{"formula": "P21/c monoclinic ZrO2 with cation-site Al (3.12%) and anion-site Cl (1.56%)", "case": "stress-free, one quasi-random Zr31AlO63Cl cell", "xc": "r2SCAN+rVV10", "effective coordination number of Cl": 2.8, "average bond length of Cl [angstrom]": 2.420}